Calculated properties

Q: What does PBEsol ΔSCF on r2SCAN+rVV10 geometries give for a surface Au atom (bonded to 9 Au, and to Si of the adsorbate; 0.1 Å above the adsorbate-free surface's top heavy atom) beside the adsorbed product of the step SiH2Cl2 → SiH2Cl* + Cl* on bare Au(111) (coverage 0.86 per nm²) (remark: its lab check passed, but had no case like this; the real surface's full reconstruction is left out; the product may have lower forms)?
A: The Au 4f7/2 BE (vs. E<sub>F</sub>, one-point calibration to experiment) is 84.26 eV and the Au 4f7/2 binding energy shift relative to the substrate peak is 0.32 eV.